DFT results

## N vacancy in the near-interface region of SiO2 on polar-face GaN, depth 1.3 Å in the GaN, Ga-polar (0001) face against SiO2, interface 1
HISS results
remark: one site in one model; the defect moves or rebonds away from this site; includes a wider rearrangement of the stack; its rebonding leaves an atom further out short of a bond; the same calculation in HSE06 missed its lab check
transition level above valence band of GaN (+3/+1): 2.28 eV

## InGaZnO4 (amorphous), O atom (of a hydroxyl; neighbours Ga at 1.95 Å (which has 4 O), Ga at 2.07 Å (5 O), In at 2.53 Å (6 O); H at 0.981 Å; 0.98 Å from the defect) at interstitial H (charge -1; as a hydroxyl; nearest metals Ga at 2.5 Å, Ga at 2.5 Å, Zn at 2.6 Å, Zn at 3.0 Å and In at 3.3 Å)
HSE06 on r2SCAN geometries results
remark: such values missed their lab check; a learned potential made the glass; it may ionize in a larger cell; metals trap two of the electrons, and in HSE06 such forms are almost never as stable as charge +1; includes a lasting rearrangement of the glass; the sign means little, as η is near 1
quadrupole coupling C_Q of ¹⁷O: 6.02 MHz
field-gradient asymmetry η: 0.90

## wurtzite aluminum nitride [P63mc], substitutional zinc on the aluminum site, total magnetic moment 2 μB for q = +1 and 1 μB for q = 0
DD-r2SCAN results
mass-weighted displacement ΔQ between the charge states (+1/0): 1.53 amu^½ Å
largest displacement of an atom between the charge states (+1/0): 0.15 Å

## zinc- and tantalum-codoped wurtzite AlN, with 25% and 12.5% of cation sites occupied, respectively, no applied stress, one SQS realization with cell contents Al30Zn12Ta6N48
HSE06 results
remark: this method missed its lab check
calculated band gap (counting any defect levels): 2.42 eV

## bare TiN(100), reaction Hf(NMe2)4 → C8H23HfN4* + H* (by C-H scission, on the surface's metal atoms; Hf(NMe2)4 = tetrakis(dimethylamido)hafnium) at a full inhibitor layer of 3-hexyne (bound by hexyne → C6H9* + ½ H2; 2.8 per nm²), 1.78 nm² cell
rev-vdW-DF2//r2SCAN+rVV10 results
remark: not checked against measurements; from a constrained structure, not a true saddle; its electronic state is in doubt
activation barrier (from the adsorbed state): 1.63 eV

## bare cubic TaN(100), distorted, N atom (in N2; bonded to N, and to Ta of the surface) of reacted N2O (split into N2 (on Ta) and O (on Ta)), coverage 0.65 per nm²
PBEsol ΔSCF on r2SCAN+rVV10 geometries results
remark: its lab check passed, but had no case like this; the thin slab distorts; the surface is metastable, as it has a lower form; the slab is probably too thin, so it may be 0.4 eV off; other products may be lower
core-level N 1s binding energy (from the Fermi level, calibrated to one measured line): 400.18 eV
core-level N 1s binding-energy shift (relative to the substrate's own line): 1.55 eV

## one Cl atom on free-standing monolayer h-BN with a divacancy
rev-vdW-DF2 on r2SCAN+rVV10 geometries results
remark: r2SCAN+rVV10 missed the one such barrier measured; bonds of the sheet break open; partly strain, at r2SCAN+rVV10's lattice constant
energy relative to the free atom (at the transition state for passing through): -3.26 eV
energy relative to ½ Cl2 (at the transition state for passing through): -1.84 eV
energy relative to an adatom on the pristine sheet (at the transition state for passing through): -2.52 eV

## elementary step Ru(CO)2* → Ru(CO)* + CO* on Ru(0001) in the presence of 7.9 preadsorbed CO per nm², supercell area of 1.02 nm²
rev-vdW-DF2 results
remark: this method missed its lab check on clean surfaces' barriers; an adsorbed state may be short-lived; the barrier may be too high, as the path starts above the reactants' lowest state
activation barrier from the adsorbed reactant: 0.86 eV
reverse activation barrier from the separately adsorbed products: 0.81 eV

## amorphous multicomponent oxide with In, Ga and Zn cations in a mole ratio of 3:1:2, O atom (bonded to 2 In and 1 Zn at 2.03 to 2.24 Å), sample 2, generated by quenching, no defect introduced
r2SCAN results
remark: such values missed their lab check; a learned potential made the glass
quadrupole coupling C_Q of ¹⁷O: -2.47 MHz
field-gradient asymmetry η: 0.27

## dissociation of adsorbed CO2 into CO* and O* on Si-terminated t-WSi2(112) (tetragonal)
r2SCAN+rVV10//rev-vdW-DF2 results
remark: the same calculation in rev-vdW-DF2 missed its lab check
activation barrier from the adsorbed reactant: 0.71 eV
energy of the transition state relative to the gas-phase reactant: -0.40 eV

## Ta interstitial in a-TaB2, starting positions at the largest voids, after relaxation, mean over sites
RPBE on r2SCAN geometries results
remark: not checked against measurements; a learned potential made the glass
solution energy (against bulk Ta): -0.05 eV

## Al(NMe2)3 adsorbed on α-cristobalite SiO2(101) with 4.9 single silanols per nm², coverage 0.61 per nm², intact
RPBE-D3//r2SCAN+rVV10 results
remark: the same calculation in r2SCAN+rVV10 missed its lab check; counts from the monomer, though the vapour can be largely dimers; at best metastable, as a reacted form is lower in r2SCAN+rVV10
adsorption energy (negative if bound): -1.32 eV